Calculated properties

## InGa2Al3As4Sb2 (space group Cm), uniaxial strain ε = -1.5% along [100]
PET-OMAD-S (machine-learned potential) results
volume per atom: 25.4 Å^3/atom

## KLiMgTe2 (space group P3m1)
DFT (PBEsol) results
B0: 23 GPa

## ordered NiGa0.5Al0.5 (space group P6_3/mmc)
PBEsol+DMFT results
computed bandgap energy: 0.00 eV

## ordered In0.25Al0.75Sb0.5As0.5 (space group Amm2)
r2SCAN meta-GGA results
density: 4.468 g/cm^3
mean NN distance: 2.563 Å
a: 4.247 Å
b: 8.544 Å
lattice constant c: 12.07 Å
avg. NN distance at the Al site (4 neighbors): 2.584 Å

## ordered Mo0.5W0.5SiC2 (space group P3m1)
MS-PBEl results
DOS within ~0.2 eV of EF: 0.427 states/eV per atom

## NaTl2GaF6 (space group P-3m1)
r2SCAN meta-GGA results
density: 5.743 g/cm^3
mean NN distance: 2.121 Å
a: 6.000 Å
lattice constant c: 5.708 Å
avg. NN distance at the Na site (6 neighbors): 2.316 Å

## Zr2MoAu (space group Fm-3m)
DFT (PBEsol) results
volume per atom: 18.5 Å^3/atom

## Sc6B2InSn (space group Fm-3m)
DFT (PBEsol) results
volume per atom: 19.7 Å^3/atom

## IrPt3 (space group Pmmm)
AM05 results
volume per atom: 14.7 Å^3/atom

## Cu2HgSnSTe2Se (space group Cm)
HSE06 hybrid DFT results
volume per atom: 26.8 Å^3/atom

## NbRuRhCu (space group Pmmm)
r2SCAN meta-GGA results
density: 10.68 g/cm^3
mean NN distance: 2.648 Å
a: 3.545 Å
b: 3.935 Å
lattice constant c: 4.017 Å
avg. NN distance at the Rh site (12 neighbors): 2.713 Å

## Zr2ZnAl (space group Pmmm)
DFT-LDA results
volume per atom: 17.7 Å^3/atom

## Zr2TiGeO8 (space group C222)
G0W0+BSE results
binding energy Eb of the lowest-energy direct exciton: 0.947 eV
lowest bright exciton energy: 4.236 eV
index of refraction at 589 nm (excitons included): 2.187

## SnBr2 (tin(II) bromide) (space group C2/m), uniaxial strain ε = +0.75% along [100]
HSE06 hybrid DFT results
computed Eg^dir: 2.734 eV
lab value: unstrained SnBr2 (Pnma): band gap = 3.4 eV

## YNbO4 (yttrium niobate) (space group I4_1/amd)
DFT (PBEsol) results
average lattice thermal conductivity at 300 K: 3.207 W m⁻¹ K⁻¹
κL perpendicular to c at 300 K: 3.079 W m⁻¹ K⁻¹
lattice thermal conductivity in the c direction at 300 K: 3.463 W m⁻¹ K⁻¹
directionally averaged lattice thermal conductivity at 300 K without isotope scattering: 3.208 W m⁻¹ K⁻¹

## MgAg6Al (space group P4/mmm)
rMS-RPBEl results
heat of formation: -0.15 eV atom⁻¹

## ZrTa2Nb2 (space group C2/m)
DFT (PBEsol) results
remark: without LO-TO splitting
highest phonon wavenumber at q = 0 (without LO–TO splitting): 153 cm⁻¹

## Ag4O3 (space group I4_1/amd)
DFT (PBEsol) results
min. optical phonon freq. at Γ (imag. as negative): 32.15 cm⁻¹

## Mg2C (space group Fm-3m), +3% biaxial strain in the (001) plane
BLYP results
min. optical phonon freq. at Γ (imag. as negative): 319.3 cm⁻¹

## Ag2SnTeO6 (space group R3)
DFT (PBEsol) results
volume per atom: 13.7 Å^3/atom

## PtPdIn (space group C2/m), under +1.8% shear between [010] and [001]
DFT (PBEsol) results
computed bandgap energy: 0.00 eV

## Y3SnAs4 (space group Pm-3m)
r2SCAN meta-GGA results
DOS within ~0.4 eV of EF: 0.213 states/eV per atom
enthalpy of mixing ΔH_mix from the Fm-3m end members SnAs and YAs: 74.14 meV/atom

## PbZn3Se2Te2 (space group Cm)
PET-OMAD-S (machine-learned potential) results
Γ-point frequency of the computational cell's topmost phonon branch: 212.8 cm⁻¹

## Sc2NbVO7 (space group Cm)
LAK results
largest single-site spin moment (m_max): 1.714 μB